Calculated properties

| Crystal | Case | Functional | Remark | Result |
|---|---|---|---|---|
| CH3CH2CH2CH2 adsorbed on Rh(211) | - | optB88-vdW//rev-vdW-DF2 | the same calculation in rev-vdW-DF2 missed its lab check | formation energy (against CH4(g) and H2(g)) 1.61 eV |
| Zn/Ge co-substituted wurtzite AlN with cation-site fractions of 16.7% Zn and 16.7% Ge | single-domain, fully relaxed Al32Zn8Ge8N48 supercell, one special quasi-random structure | HSE06 | not checked against measurements | piezoelectric constant e33 1.12 C/m²; piezoelectric constant e31 -0.51 C/m²; piezoelectric constant e15 -0.32 C/m²; piezoelectric constant e31,f of a clamped film -0.81 C/m² |